DFT results

Ir (space group #225), decohesion at a (111) layer of sulfur atoms substituting for iridium, 3.91 S per nm² or 1 per 4 primitive cells of the plane, neutral cell, cut between atomic planes 2.22 Å apart
functional: PBEsol on rescaled r²SCAN geometries
remark: the same calculation in r2SCAN missed its lab check
change in relaxed ideal work of fracture per S atom (energy at the new surface minus that in the bulk, negative if embrittling): -2.21 eV
relative change in relaxed W_sep vs. the pure crystal: -26.2 %